Simulation summary

DFT-r2SCAN predicts that a (110) slab of LaPtAl3 (space group I4mm) has a surface formation energy of 1.42 J/m^2.